{"formula": "Ga₃Al₂As₄Sb", "sg": "Imm2", "case": "(010) surface plane, 4.1 Å thick film", "xc": "GGA-PBEsol", "CBM depth below vacuum [eV]": 3.71}
{"formula": "MoPtNi", "sg": "Imm2", "case": "(100) surface, 4.0 Å film", "xc": "GGA-PBEsol", "E_surf [J/m2]": 2.75}
{"formula": "TiMo3Se3Te5", "sg": "P3m1", "case": "Br substituting for Se (site 3 of 3), 1 in 9", "xc": "rev-vdW-DF2", "DOS within ~0.4 eV of E_F [states/eV per atom]": 0.364}
{"formula": "MgZn₄O₅", "sg": "C2/m", "case": "(100) surface plane, 4.3 Å thick film", "xc": "LDA", "VBM depth below vacuum [eV]": 5.24}
{"formula": "ZrTiO₄", "sg": "I4̄m2", "case": "neutral oxygen vacancy (next to 2 Ti and 1 Zr), 30-atom supercell at -1% (001) epitaxial strain", "xc": "GGA-PBEsol", "average displacement of first-nearest-neighbor atoms away from the defect site [angstrom]": 0.172, "max. displacement of host atoms [angstrom]": 0.196}
{"formula": "NaSr₂O₆Cl", "sg": "Fm3̄m", "case": "neutral sodium vacancy, supercell size: 40 atoms, reference: pure elements", "xc": "GGA-PBE", "remark": "doubtful: it includes the strain energy of another functional's geometry", "E_f [eV]": 2.46}
{"formula": "ScInAlN₃", "sg": "P3m1", "case": "at a (0001) biaxial strain of -1.5%", "xc": "GGA-PBEsol", "calculated largest eigenvalue gap in the neighborhood of the Fermi level [eV]": 1.491, "calculated HOMO-LUMO energy gap ΔE_HL [eV]": 1.491}
{"formula": "MgCr2O4", "sg": "I41/amd", "case": "neutral O vacancy, 28-atom cell", "xc": "PBE+U", "total magnetic moment per cell [Bohr magnetons]": 0.000, "maximum local spin moment [Bohr magnetons]": 3.205}
{"formula": "Zn₈S₄Se₃Te", "sg": "Pm", "xc": "GGA-PBE", "cell volume per atom [A^3/atom]": 22.5}
{"formula": "hexagonal La2O3", "sg": "P-3m1", "case": "neutral O vacancy (4-fold site), under +1.5% of biaxial strain in the (0001) plane, 30-atom cell", "xc": "GGA-PBEsol", "calculated largest eigenvalue gap in the neighborhood of the Fermi level [eV]": 2.981, "calculated HOMO-LUMO energy gap ΔE_HL [eV]": 0.393, "measured": "undoped La2O3 (P-3m1): band gap = 6.0 eV (approximate)"}
{"formula": "CoB", "sg": "Pnma", "case": "(001) surface plane, 3.9 Å thick film", "xc": "SevenNet-0 (machine-learned potential)", "E_surf [J/m2]": 2.63}
{"formula": "Hf₂ZrS₃Se₃", "sg": "P3m1", "case": "antimony-for-selenium substitution (site 3 of 3), site fraction 1/12", "xc": "r²SCAN+rVV10", "remark": "doubtful: the moment doesn't fit the electron count, so bands are partly filled on this k-mesh", "total magnetic moment per cell [Bohr magnetons]": 0.556, "maximum local spin moment [Bohr magnetons]": 0.137}
{"formula": "rutile VO₂", "sg": "P4₂/mnm", "case": "(001) surface plane, 4.1 Å thick film", "xc": "WC", "E_surf [J/m2]": 1.70}
{"formula": "AgCu₂Sn", "sg": "P2₁/m", "case": "iron-for-copper substitution (next to 2 Ag, 6 Cu and 4 Sn), 6.25% Fe doping", "xc": "r²SCAN+rVV10", "DOS within ~0.4 eV of E_F [states/eV per atom]": 0.269, "degree of spin polarisation around E_F [%]": -12.53, "total magnetic moment per cell [Bohr magnetons]": 2.937, "maximum local spin moment [Bohr magnetons]": 2.841}
{"formula": "Al4SbP3", "sg": "P-43m", "xc": "GGA-PBEsol", "cell volume per atom [A^3/atom]": 22.4}
{"formula": "Mo₂Cr", "sg": "I4/mmm", "case": "(110) surface plane, 6.5 Å thick film", "xc": "GGA-PBEsol", "remark": "doubtful", "DOS within ~0.2 eV of E_F [states/eV per atom]": 1.052}
{"formula": "NiAs-type ScTe", "sg": "P6₃/mmc", "case": "sulfur-for-tellurium substitution, doped with 5.56% sulfur and biaxially strained by +1% in the (0001) plane", "xc": "r²SCAN", "DOS within ~0.4 eV of E_F [states/eV per atom]": 0.712}
{"formula": "Zn₆S₂Se₃Te", "sg": "P3m1", "xc": "r²SCAN", "unit cell dimension a [angstrom]": 3.994, "unit-cell parameter c [angstrom]": 19.62}
{"formula": "CdGeN₂", "sg": "R3m", "case": "(112̄0) surface plane, 8.4 Å thick film", "xc": "GGA-PBE", "E_surf [J/m2]": 0.54}
{"formula": "Na2Bi2SO3", "sg": "Imm2", "xc": "GGA-PBE", "electron band mass [m_e]": 0.57}
{"formula": "Ga₆Se₃Te₂S", "case": "sheet", "xc": "GGA-PBEsol", "remark": "doubtful", "VBM depth below vacuum [eV]": 5.82}
{"formula": "TiNbO4", "sg": "I-4m2", "case": "(100) surface, 3.9 Å film", "xc": "BLYP", "workfunction [eV]": 3.67}
{"formula": "Hf₃ZrS₈", "sg": "P3̄m1", "case": "sheet, 2-layer", "xc": "revPBE", "CBM depth below vacuum [eV]": 5.16}
{"formula": "CuCrS₂", "sg": "R3m", "case": "neutral chromium-on-copper antisite defect, supercell size: 28 atoms, reference: pure elements", "xc": "SevenNet-0 (machine-learned potential)", "E_f [eV]": 0.21}
{"formula": "CsCl-type CoSi", "sg": "Pm-3m", "xc": "GGA-PBE", "unit cell dimension a [angstrom]": 2.784, "ρ [g cm⁻³]": 6.694, "mean distance to the closest neighbouring atom [angstrom]": 2.411, "closest atom–atom distance [angstrom]": 2.411, "measured": "CoSi (P213): density = 6.56 g/cm³ (300 K)"}
{"formula": "Pb₄Se₃S", "sg": "Pm3̄m", "xc": "MACE-MPA-0 (machine-learned potential)", "shear modulus (VRH average) [GPa]": 22.32, "modulus of elasticity (Hill average) [GPa]": 57.49, "mixing energy relative to PbS and PbSe in the Fm3̄m structure [meV/atom]": 4.735, "ν (Hill average)": 0.288, "longitudinal sound speed in the polycrystalline material [km s⁻¹]": 3.118, "polycrystalline shear wave velocity [km s⁻¹]": 1.701}
{"formula": "In₃GaN₄", "sg": "Pm", "case": "neutral gallium vacancy, 32-atom host supercell", "xc": "PBEsol+D3(BJ)", "total magnetic moment per cell [Bohr magnetons]": 3, "maximum local spin moment [Bohr magnetons]": 0.434}
{"formula": "HfPtS₄", "sg": "P2/m", "xc": "GGA-PBEsol", "orientationally averaged effective hole mass (harmonic average) [m_e]": 0.547}
{"formula": "WMoTe₄", "sg": "Pmn2₁", "case": "sheet, 1-layer-thick film", "xc": "PBE+D3(BJ)", "formation energy per atom [eV per atom]": -0.05}
{"formula": "InGaTe₂", "sg": "R3̄m", "case": "(112̄0) surface plane, 8.5 Å thick film", "xc": "GGA-PBEsol", "workfunction [eV]": 4.62}
{"formula": "Hf₂Ag", "sg": "I4/mmm", "case": "(001) surface plane, 11.8 Å thick film", "xc": "GGA-PBEsol", "workfunction [eV]": 3.92}
{"formula": "Hf4N3", "sg": "I4/mmm", "case": "(100) surface, 11.3 Å film", "xc": "GGA-PBE", "workfunction [eV]": 2.88}